bond-breaking step MoOCl4* → MoOCl3* + Cl* on chlorine-precovered molybdenum (321), 7.2 Cl nm⁻², 1.11 nm² cell
functional: harmonic transition-state theory on r²SCAN+rVV10//rev-vdW-DF2
remark: the same calculation in rev-vdW-DF2 missed its lab check on clean surfaces' barriers; the saddle has no imaginary mode on a rigid slab; the layer rearranges into a higher form than its reference, and a lower one may exist; any barrier to entering the layer is left out; may be too fast, as any rise to the separated fragments isn't counted
log10 of the probability of reaction per impinging gas molecule at 300 °C, provided the layer does not block it: 0.0

surface reaction SiI2(a) → SiI(a) + I(a) on the Si termination of NbSi2(10-12) in the presence of 15.6 preadsorbed Si atoms per nm², 1.53 nm² cell
functional: harmonic transition-state theory on optB88-vdW//rev-vdW-DF2
remark: the same calculation in rev-vdW-DF2 missed its lab check on clean surfaces' barriers; the layer has a lower arrangement that the search missed; the surface itself rearranges; the layer is metastable
log10 of the fraction of gas-phase collisions with the surface that lead to reaction at 300 °C: 0.0

the reaction Ru(acac)2(CO)2* → Ru(CH3C(O)CHC(CH2)O)(acac)(CO)2* + H* on Ru(10-15) precovered with 8.9 H per nm², 1.69 nm² cell, acac: acetylacetonate
functional: harmonic transition-state theory on r²SCAN+rVV10//rev-vdW-DF2
remark: the same calculation in rev-vdW-DF2 missed its lab check on clean surfaces' barriers; any barrier to entering the layer is left out; may be too fast, as any rise to the separated fragments isn't counted
log10 of the probability of reaction per impinging gas molecule at 300 °C, provided the layer does not block it: 0.0

H2O2* → OOH* + H* on Rh(111) precovered with 3.0 CH2CHCH2/nm², 1.01 nm² cell
functional: harmonic transition-state theory on optB88-vdW//rev-vdW-DF2
remark: the same calculation in rev-vdW-DF2 missed its lab check on clean surfaces' barriers; any barrier to entering the layer is left out; may be too fast, as any rise to the separated fragments isn't counted; a reactant or product has no intact minimum
log10 of the probability of reaction per impinging gas molecule at 300 °C, provided the layer does not block it: -0.9

Ni(PF3)4* → Ni(PF3)3* + PF3* on Al(CH3)-precovered (4.9 nm⁻²) Al/Ni-terminated NiAl(110), 1.64 nm² cell
functional: harmonic transition-state theory on optB88-vdW//rev-vdW-DF2
remark: the same calculation in rev-vdW-DF2 missed its lab check on clean surfaces' barriers; any barrier to entering the layer is left out; only an estimate, as no saddle converged
log10 of the probability of reaction per impinging gas molecule at 300 °C, provided the layer does not block it: -3.5

reaction Co(tmeda)Cl2* → CoCl2* + tmeda* on Si-terminated CoSi2(111) precovered with 8.1 H per nm², 1.49 nm² cell, tmeda: tetramethylethylenediamine
functional: harmonic transition-state theory on rev-vdW-DF2
remark: this method missed its lab check on clean surfaces' barriers; the layer has a lower arrangement that the search missed; may be too fast, as any rise to the separated fragments isn't counted
log10 of the probability of reaction per impinging gas molecule at 300 °C, provided the layer does not block it: 0.0

the reaction Al(C2H5)3* → Al(C2H5)2* + C2H5* on Al-terminated RuAl(100) precovered with 2.5 (EtCp) per nm², 1.61 nm² cell
functional: harmonic transition-state theory on RPBE//rev-vdW-DF2
remark: the barrier may be far too high, as the path may not begin at the reactant's lowest pose; the layer rearranges into a higher form than its reference, and a lower one may exist; the search may have missed a lower arrangement of the layer; any barrier to entering the layer is left out; no saddle, and the path may rise further; may be too fast, as any rise to the separated fragments isn't counted
log10 of the probability of reaction per impinging gas molecule at 300 °C, provided the layer does not block it: -25.5

surface step Al(Me-amd)(CH3)2* → Al(CH3)2* + Me-amd* on the Al/Sc-terminated Al3Sc(111) surface, Me-amd: N,N'-dimethylacetamidinate
functional: harmonic transition-state theory on rev-vdW-DF2
remark: this method missed its lab check on barriers
log10 of the fraction of gas-phase collisions with the surface that lead to reaction at 300 °C: -0.6

the reaction Si3H8* → SiH3SiH2SiH2* + H* on Si-terminated TaSi2(10-12) precovered with 9.2 Cl per nm², 1.53 nm² cell
functional: harmonic transition-state theory on r²SCAN+rVV10//rev-vdW-DF2
remark: the same calculation in rev-vdW-DF2 missed its lab check on clean surfaces' barriers; the layer has a lower arrangement that the search missed; the surface itself rearranges; the layer rearranges into a higher form than its reference, and a lower one may exist; may include a further rebuilding of the surface; the layer is metastable; getting through the layer probably has a higher barrier
log10 of the probability of reaction per impinging gas molecule at 300 °C, provided the layer does not block it: -11.9

the reaction Ir(acac)(CO)2* → Ir(CO)2* + acac* on Ir(111) precovered with 11.2 Al per nm², 1.61 nm² cell, acac: acetylacetonate
functional: harmonic transition-state theory on optB88-vdW//rev-vdW-DF2
remark: the same calculation in rev-vdW-DF2 missed its lab check on clean surfaces' barriers; the surface itself rearranges; the layer rearranges into a higher form than its reference, and a lower one may exist; the search may have missed a lower arrangement of the layer; no saddle was found on the path; may be too fast, as any rise to the separated fragments isn't counted
log10 of the fraction of gas-phase collisions with the surface that lead to reaction at 300 °C: 0.0

reaction Ti(N(CH3)2)2Cl2* → Ti(CH3NCH2)(N(CH3)2)Cl2* + H* on Al-terminated Al3Ti(110) precovered with 7.1 CH3 per nm², 1.4 nm² cell
functional: harmonic transition-state theory on rev-vdW-DF2
remark: this method missed its lab check on clean surfaces' barriers; the layer has a lower arrangement that the search missed; the program warned about an electronic state; the search may have missed a lower arrangement of the layer; the layer is metastable; may be too fast, as any rise to the separated fragments isn't counted
log10 of the probability of reaction per impinging gas molecule at 300 °C, provided the layer does not block it: -17.3

the reaction Si2H6* → SiH3SiH2* + H* on Si-terminated MnP-type RhSi(011) (axes b < a < c) precovered with 4.4 CH2CHCH2 per nm², 1.58 nm² cell
functional: harmonic transition-state theory on optB88-vdW//rev-vdW-DF2
remark: the same calculation in rev-vdW-DF2 missed its lab check on clean surfaces' barriers; the barrier may be too high, as the path starts above the reactants' lowest state; the layer rearranges into a higher form than its reference, and a lower one may exist; the saddle is mainly another motion than the bond's breaking
log10 of the probability of reaction per impinging gas molecule at 300 °C, provided the layer does not block it: -10.5

reaction NiCp(NO)* → Ni(cyclo[CCHCHCHCH])(NO)* + H* on Ni/Si-terminated NiSi(111) precovered with 5.2 Cl per nm², 1.16 nm² cell
functional: harmonic transition-state theory on r²SCAN+rVV10//rev-vdW-DF2
remark: the same calculation in rev-vdW-DF2 missed its lab check on clean surfaces' barriers; the barrier may be too high, as the path starts above the reactants' lowest state; the layer rearranges into a higher form than its reference, and a lower one may exist; the search may have missed a lower arrangement of the layer; may be too fast, as any rise to the separated fragments isn't counted
log10 of the probability of reaction per impinging gas molecule at 300 °C, provided the layer does not block it: -7.2

reaction Ti(C6H6)2* → Ti(C6H6)* + C6H6* on Si-terminated C54-TiSi2(111) precovered with 1.7 C6H6 per nm², 1.82 nm² cell
functional: harmonic transition-state theory on r²SCAN+rVV10//rev-vdW-DF2
remark: the same calculation in rev-vdW-DF2 missed its lab check on clean surfaces' barriers; the path may rise further; any barrier to entering the layer is left out; only an estimate, as no saddle converged; may be too fast, as any rise to the separated fragments isn't counted
log10 of the probability of reaction per impinging gas molecule at 300 °C, provided the layer does not block it: -0.5

H loss from Si3H8* to give SiH3SiHSiH3* and H* on the Si-terminated (112) facet of tetragonal-phase MoSi2 already carrying 6.5 Br adatoms per nm², 1.24 nm² cell
functional: harmonic transition-state theory on rev-vdW-DF2
remark: this method missed its lab check on clean surfaces' barriers; the layer has a lower arrangement that the search missed; the surface itself rearranges; the layer rearranges into a higher form than its reference, and a lower one may exist
log10 of the probability of reaction per impinging gas molecule at 300 °C, provided the layer does not block it: -12.1

the reaction SiH4* → SiH3* + H* on Si-terminated PtSi(011) (axes b < a < c) precovered with 17.7 Pt per nm², 1.58 nm² cell
functional: harmonic transition-state theory on RPBE//rev-vdW-DF2
remark: the saddle has no imaginary mode on a rigid slab
log10 of the fraction of gas-phase collisions with the surface that lead to reaction at 300 °C: -5.1

reaction Al(CH3)3* → Al(CH3)2* + CH3* on the Al/Co termination of CoAl(110) precovered by Cl at 6.6 per nm², 0.91 nm² cell
functional: harmonic transition-state theory on RPBE//rev-vdW-DF2
remark: the saddle has no imaginary mode on a rigid slab; the layer rearranges into a higher form than its reference, and a lower one may exist; any barrier to entering the layer is left out; DFT didn't follow the whole path
log10 of the probability of reaction per impinging gas molecule at 300 °C, provided the layer does not block it: -18.4